Computed values

## GaAlNAs (Cm), Cm order with 58% unlike pairs
PET-OMat-S (machine-learned potential) results
energy relative to the Pm order: -0.228 meV/atom

## Zr2NbCN2 (Cm), Cm order with 44% unlike pairs
LDA results
remark: doubtful: it includes the strain energy of another functional's geometry
energy relative to the Pm order: -6.681 meV/atom